Simulation summary

Calculations on the (110) surface of Pd8Te in I4/mmm (11.7 Å film) with r2SCAN+SOC yield a work function Φ of 4.9 eV.
Calculations on SbTeSe(100) in C2/m, #12 (18.8 Å slab) with mTASK yield a work function Φ of 5.3 eV.
With r2SCAN, we obtain for the (110) surface of CoNi3 in P4/mmm (5.2 Å film) a work function Φ of 4.8 eV.
Calculations on SrCo₂Sb₂(101) in I4/mmm, #139 (12.0 Å slab) with HISS (remark: doubtful) yield a work function Φ of 5.2 eV.
Calculations on the (110) surface of half-Heusler ScNiBi in F-43m (10.9 Å film) with r2SCAN+SOC yield a work function Φ of 3.8 eV.
Calculations on a (010)-cut slab of ScPdAu₄ (thickness ≈ 9 Å, indices referred to the ordered cell, Cu substituted for the outermost Au) with HSE06 yield a work function Φ of 4.4 eV.
With r2SCAN-L, we obtain for the (001) surface of MoNiB2 in Pnma (13.4 Å film) a work function Φ of 4.5 eV.
With r2SCAN, we obtain for a (100) film of ScHfSn (about 8 Å thick ({110} on the underlying tetragonal axes), with Ti for the outermost Sc) a work function Φ of 3.9 eV.
With PBEsol, we obtain for CrGe₂(001) in Pnma, #62 (4.1 Å slab) a work function Φ of 4.4 eV.
With HSE12s, we obtain for Al₅Si(10-10) in P-62m, #189 (8.4 Å slab) a work function Φ of 4.2 eV.
Calculations on ScCo₂BSi(100) in I4mm, #107 (3.6 Å slab) with PBEsol yield a work function Φ of 4.2 eV.
Calculations on Zr₃Pt₃ZnAl₂(010) in Amm2, #38 (18.3 Å slab) with HSEsol+SOC yield a work function Φ of 4.0 eV.
Calculations on V₇W₂Mo₂(100) in C2/m, #12 (5.4 Å slab) with r2SCAN yield a work function Φ of 3.5 eV.
Calculations on BaMg₂AuAg(100) in I4mm, #107 (8.9 Å slab) with r2SCAN yield a work function Φ of 3.2 eV.
Calculations on TiMo₂Ga₂(100) in P4/mbm, #127 (6.7 Å slab) with LDA yield a work function Φ of 4.6 eV.
With vdW-DF-cx, we obtain for an atomically thin sheet of Ti₂SiAsTe₂ a work function Φ of 4.8 eV.
Calculations on Zr₂Ta₂MoC₅(010) in Imm2, #44 (9.0 Å slab) with PBEsol yield a work function Φ of 3.6 eV.
Calculations on HfNb₂C₃(10-10) in P-3m1, #164 (5.5 Å slab) with LDA yield a work function Φ of 4.5 eV.
Calculations on the (11-20) surface of Co2PdNi in P-6m2 (5.1 Å film) with PBEsol yield a work function Φ of 4.6 eV.
Calculations on Y₂Rh₂In(010) in Immm, #71 (5.8 Å slab) with PBEsol yield a work function Φ of 3.9 eV.
Calculations on the (010) surface of Zr2Ta3Si4 in P21/c (3.4 Å film) with HSE06 yield a work function Φ of 4.0 eV.
With PBEsol, we obtain for a (10-10)-cut slab of Ti₆Bi₂P (thickness t ≈ 12 Å (ordered-cell indices)) a work function Φ of 4.0 eV.
With PBEsol, we obtain for AuSnAs(11-20) in P3m1, #156 (9.8 Å slab) a work function Φ of 4.6 eV.
With r2SCAN, we obtain for the (001) surface of LaIr4Ge6 in I-42m (4.5 Å film) a work function Φ of 4.9 eV.